Computed values

U4C2N (R-3m) | r2SCAN | unscreened plasma energy of free electrons 3.00 eV | least unscreened plasma energy over polarisations 2.46 eV | lowest plasmon 16.44 eV | sunlight absorbed by an opaque piece 50 % | daylight through a 10 nm film 25 % | width of hyperbolic range 0.00 eV
Ca5MgIn6 (Immm) | r2SCAN | unscreened plasma energy of free electrons 4.40 eV | least unscreened plasma energy over polarisations 3.52 eV | lowest plasmon 11.11 eV | plasmonic quality −ε1/ε2 at 633 nm 0.92 | sunlight absorbed by an opaque piece 31 % | daylight through a 10 nm film 34 %
Nd2Mn3Cu9P7 (P-6, no. 174) | r2SCAN | unscreened plasma energy of free electrons 1.18 eV | least unscreened plasma energy over polarisations 0.87 eV | lowest plasmon 17.13 eV | sunlight absorbed by an opaque piece 51 % | daylight through a 10 nm film 22 % | width of hyperbolic range 0.00 eV
MgZrZn2 (P4/mmm, no. 123) | r2SCAN | unscreened plasma energy of free electrons 5.07 eV | least unscreened plasma energy over polarisations 4.70 eV | lowest plasmon 14.24 eV | sunlight absorbed by an opaque piece 41 % | daylight through a 10 nm film 26 % | width of hyperbolic range 0.00 eV
Ca2RhAl3 (P63/mmc, no. 194) | r2SCAN | unscreened plasma energy of free electrons 3.68 eV | least unscreened plasma energy over polarisations 3.22 eV | lowest plasmon 13.63 eV | plasmonic quality −ε1/ε2 at 633 nm 0.07 | sunlight absorbed by an opaque piece 43 % | daylight through a 10 nm film 25 %
La3Cu2In3 (C2/m) | r2SCAN | unscreened plasma energy of free electrons 2.79 eV | least unscreened plasma energy over polarisations 2.23 eV | lowest plasmon 11.71 eV | plasmonic quality −ε1/ε2 at 633 nm 0.24 | sunlight absorbed by an opaque piece 41 % | daylight through a 10 nm film 26 %
Zr4InC2Bi (P-6m2, no. 187) | r2SCAN | unscreened plasma energy of free electrons 4.17 eV | least unscreened plasma energy over polarisations 1.88 eV | lowest plasmon 16.03 eV | sunlight absorbed by an opaque piece 43 % | daylight through a 10 nm film 27 % | width of hyperbolic range 0.00 eV
Y3Sc (P63/mmc, no. 194) | r2SCAN | unscreened plasma energy of free electrons 2.65 eV | least unscreened plasma energy over polarisations 2.23 eV | lowest plasmon 6.92 eV | plasmonic quality −ε1/ε2 at 633 nm 0.00 | sunlight absorbed by an opaque piece 45 % | daylight through a 10 nm film 26 %
Ca2RhZn3 (R-3m, no. 166) | r2SCAN | unscreened plasma energy of free electrons 4.56 eV | least unscreened plasma energy over polarisations 3.72 eV | lowest plasmon 11.68 eV | plasmonic quality −ε1/ε2 at 633 nm 0.66 | sunlight absorbed by an opaque piece 33 % | daylight through a 10 nm film 32 %
Y2CoRh (P4/mmm, no. 123) | r2SCAN | unscreened plasma energy of free electrons 1.98 eV | least unscreened plasma energy over polarisations 1.59 eV | lowest plasmon 10.57 eV | plasmonic quality −ε1/ε2 at 633 nm 0.20 | sunlight absorbed by an opaque piece 43 % | daylight through a 10 nm film 29 %
ZrPd5Si (P4/mmm, no. 123) | r2SCAN | unscreened plasma energy of free electrons 2.93 eV | least unscreened plasma energy over polarisations 2.75 eV | sunlight absorbed by an opaque piece 44 % | daylight through a 10 nm film 13 % | width of hyperbolic range 0.00 eV | mean interband ε2 from 800 to 2500 nm 22
Ag4GaAl2 (P3m1) | r2SCAN | unscreened plasma energy of free electrons 6.54 eV | least unscreened plasma energy over polarisations 5.84 eV | lowest plasmon 10.43 eV | plasmonic quality −ε1/ε2 at 633 nm 0.72 | sunlight absorbed by an opaque piece 23 % | daylight through a 10 nm film 16 %
ZrCuAu (P-6m2, no. 187) | r2SCAN | unscreened plasma energy of free electrons 4.93 eV | least unscreened plasma energy over polarisations 4.55 eV | lowest plasmon 12.24 eV | plasmonic quality −ε1/ε2 at 633 nm 0.30 | sunlight absorbed by an opaque piece 37 % | daylight through a 10 nm film 23 %
Y2Ni3B6 (Cmmm, no. 65) | r2SCAN | unscreened plasma energy of free electrons 3.26 eV | least unscreened plasma energy over polarisations 2.73 eV | lowest plasmon 18.21 eV | plasmonic quality −ε1/ε2 at 633 nm 0.26 | sunlight absorbed by an opaque piece 43 % | daylight through a 10 nm film 29 %
La2Ir4Ge3As (P-4m2) | r2SCAN | unscreened plasma energy of free electrons 3.36 eV | least unscreened plasma energy over polarisations 1.51 eV | lowest plasmon 16.56 eV | sunlight absorbed by an opaque piece 47 % | daylight through a 10 nm film 31 % | width of hyperbolic range 0.00 eV
Zr3Al4C6 (R-3m) | r2SCAN | unscreened plasma energy of free electrons 2.61 eV | least unscreened plasma energy over polarisations 0.92 eV | lowest plasmon 20.04 eV | sunlight absorbed by an opaque piece 62 % | daylight through a 10 nm film 55 % | width of hyperbolic range 0.12 eV